First-principles data

1. rhombohedral aluminum molybdate in R-3c: G₀W₀@r2SCAN, before the exciton computed G0W0 band gap without excitonic effects 6.58 eV
2. tetragonal barium amide in I41/amd: G₀W₀@r2SCAN, before the exciton computed G0W0 band gap without excitonic effects 4.75 eV